methyl-terminated amorphous SiO2 with residual OH (2.8 Si-CH3 and 1.4 OH per nm²), a model of SiOCH, reaction OH* + Si(nBu)(OH)3 → C4H11O3Si* + H2O (Si(nBu)(OH)3 = butyltrihydroxysilane), 1.45 nm² cell, gas at 10 Pa
functional: transition-state theory on rev-vdW-DF2//r²SCAN+rVV10
remark: this method missed its lab check on sticking probabilities; one patch of a glass that a learned potential made; the slab may have a lower form
log10 of the rate constant from the adsorbed state in s⁻¹ at 250 °C: -1.4

W(110) (clean surface), reaction [C5H14NSi]* + AlEt3 → Et* + [C5H14NSi]AlEt2* (AlEt3 = triethylaluminium) at a full inhibitor layer of (dimethylamino)trimethylsilane (bound by SiMe3(NMe2) → SiC5H14N* + ½ H2; 2.0 per nm²), 1.48 nm² cell, gas at 10 Pa
functional: transition-state theory on rev-vdW-DF2//r²SCAN+rVV10
remark: not checked against measurements; with estimated vibrations
log10 of the rate constant from the adsorbed state in s⁻¹ at 250 °C: -8.4

bare TiN(100), reaction [C5H7O2]* + HfCl4 → Cl* + [C5H7O2]HfCl3* at a full inhibitor layer of acetylacetone (enol) (bound by Hacac → C5H7O2* + ½ H2; 3.4 per nm²), less one molecule per cell,, 1.78 nm² cell, gas at 10 Pa
functional: transition-state theory on rev-vdW-DF2//r²SCAN+rVV10
remark: not checked against measurements; from a constrained structure, not a true saddle; the top may be a constrained point on the way into the layer; with estimated vibrations
log10 of the rate constant from the adsorbed state in s⁻¹ at 250 °C: 12.3

a-HfO2 with a surface OH coverage of 6.7 per nm², reaction Hf(NMe2)4 → HfC8H24N4(H)* (in which the surface's O-H bond parts, with what it took from the surface in brackets; Hf(NMe2)4 = tetrakis(dimethylamido)hafnium) at a full inhibitor layer of butyltrihydroxysilane (bound by Si(nBu)(OH)3 + OH* → SiC4H11O3* + H2O; 4.2 per nm²), less one molecule per cell,, 1.19 nm² cell, gas at 10 Pa
functional: transition-state theory on optB88-vdW//r²SCAN+rVV10
remark: not checked against measurements; from a constrained structure, not a true saddle; one patch of a glass that a learned potential made; the reference layer relaxed to a lower form; with estimated vibrations
log10 of the rate constant from the adsorbed state in s⁻¹ at 250 °C: 7.2

Ru(0001) (clean surface), reaction [C6H17N2Si]* + HfCpCl3 → Cl* + [C6H17N2Si]Hf(C5H5)Cl2* (HfCpCl3 = trichloro(cyclopentadienyl)hafnium) at a full inhibitor layer of bis(dimethylamino)dimethylsilane (bound by SiMe2(NMe2)2 → SiC6H17N2* + ½ H2; 1.9 per nm²), 1.57 nm² cell, gas at 10 Pa
functional: transition-state theory on rev-vdW-DF2//r²SCAN+rVV10
remark: not checked against measurements; from a constrained structure, not a true saddle; with estimated vibrations
log10 of the rate constant from the adsorbed state in s⁻¹ at 250 °C: -0.8

a-Si3N4 surface bearing 4.3 NH2 groups and 4.3 NH groups per nm², reaction [C6H5O]* + Ru(EtCp)2 → EtCp* + [C6H5O]Ru(EtCp) (Ru(EtCp)2 = bis(ethylcyclopentadienyl)ruthenium) at a full inhibitor layer of phenol (bound by phenol → C6H5O* + H*; 1.7 per nm²), less one molecule per cell,, 1.16 nm² cell, gas at 10 Pa
functional: transition-state theory on ωB97M-V//r²SCAN+rVV10
remark: not checked against measurements; from a constrained structure, not a true saddle; its edge-sharing tetrahedra may be unusually reactive; one patch of a glass that a learned potential made; the slab has a lower form; with estimated vibrations
log10 of the rate constant from the adsorbed state in s⁻¹ at 250 °C: -42.3

Cu(111) (clean surface), reaction [C4H7O2]* + HfCl4 → Cl* + [C4H7O2]HfCl3* at a full inhibitor layer of butanoic acid (bound by nPrCOOH → C4H7O2* + ½ H2; 6.1 per nm²), less one molecule per cell,, 1.48 nm² cell, gas at 10 Pa
functional: transition-state theory on optB88-vdW//r²SCAN+rVV10
remark: not checked against measurements; from a constrained structure, not a true saddle; the top may be a constrained point on the way into the layer; with estimated vibrations
log10 of the rate constant from the adsorbed state in s⁻¹ at 250 °C: 1.9